compound & space group & theory & result \\
\hline
LiPd$_{5}$Bi$_{3}$ & #193 & r2SCAN+rVV10 & net magnetization 0.0 μB/atom \\
MgRh$_{5}$Zn$_{2}$B$_{2}$ & #127 & a learned potential, at 300 K with vibrations, on a structure that the potential relaxed and DFT didn't & V(300 K) from an ML potential including phonons 12.56 Å³/atom \\